DFT results

| Formula | Space group | Case | Functional | Remark | Result |
|---|---|---|---|---|---|
| β-Si3N4 | - | magnesium-silicon pair (Mg_Si–Si_N), N site surrounded by 3 Si atoms averaging 1.73 Å away, m_tot(q = 0) = 1 μB, m_tot(q = -1) = 0 μB, q = -1 not in its ground-state configuration | HISS | such barriers missed their lab check, and real ones can be far lower | classical barrier for electron capture at charge state 0 (configuration-coordinate diagram) 0.51 eV; Marcus electron-capture barrier, q = 0 0.44 eV |
| β-Ga2O3 | C2/m | N on O's site next to a vacancy of O, on the O site with 4 Ga neighbours at a mean 2.01 Å and the O site with 3 Ga neighbours at a mean 1.87 Å, net spin 0 μB at charge +3 and 1 μB at charge +2 | DD-r²SCAN | a lower electronic state was found; the pair isn't bound at some charges; the host also self-traps holes; such barriers missed their lab check, and real ones can be far lower | classical thermal barrier for hole capture from the 1D configuration-coordinate model, starting charge state +2 0.28 eV |
| baddeleyite-type HfO2 | - | vacancy-hydrogen pair (V_O–H_i), 3-coordinate O site, mean O–Hf bond length 2.08 Å, spin-only moments 0 μB (charge +1) and 1 μB (charge 0) | DD-r²SCAN | one charge is never the lowest (negative U); from an extrapolated curve; such barriers missed their lab check, and real ones can be far lower | classical barrier for electron capture at charge state +1 (configuration-coordinate diagram) 0.00 eV; Marcus electron-capture barrier, q = +1 0.01 eV |
| diamond cubic Si | Fd-3m | boron-silicon pair (B_Si–Si_i), total magnetization (μB): 1 for q = 0, 0 for q = -1 | r2SCAN | one charge is never the lowest (negative U); from an extrapolated curve; such barriers missed their lab check, and real ones can be far lower | classical thermal barrier for hole capture from the 1D configuration-coordinate model, starting charge state -1 0.18 eV |
| ZB InP | - | indium-site rhodium (Rh_In), total magnetization (μB): 1 for q = +1, 2 for q = 0 | HSE06 | the spin is unsure; from an extrapolated curve; such barriers missed their lab check, and real ones can be far lower | classical barrier for electron capture at charge state +1 (configuration-coordinate diagram) 0.53 eV; classical thermal barrier for hole capture from the 1D configuration-coordinate model, starting charge state 0 0.16 eV |
| 4H-SiC | P63mc | germanium-hydrogen pair (Ge_Si–H_i), quasi-cubic Si site, spin moment 1 μB in charge state 0 and 0 μB in charge state -1 | DD-r²SCAN | one charge is never the lowest (negative U); the pair isn't bound at some charges; such barriers missed their lab check, and real ones can be far lower | classical barrier for electron capture at charge state 0 (configuration-coordinate diagram) 0.94 eV; Marcus electron-capture barrier, q = 0 0.80 eV; Marcus barrier for hole capture in charge state -1 0.16 eV |
| HfZrO4 | Pc | Rh on Hf's site, net spin 1 μB at charge 0 and 0 μB at charge -1 | HISS | the host also self-traps holes; from an extrapolated curve; such barriers missed their lab check, and real ones can be far lower | classical thermal barrier for hole capture from the 1D configuration-coordinate model, starting charge state -1 0.50 eV |
| zinc-blende GaAs | F-43m | sulfur-vacancy pair (S_As–V_As), total magnetization (μB): 0 for q = 0, 1 for q = -1 | DD-r²SCAN | the same atoms are lower as another defect; it has rearranged away from the named sites; one vibration describes it poorly; such barriers missed their lab check, and real ones can be far lower | classical barrier for electron capture at charge state 0 (configuration-coordinate diagram) 0.07 eV |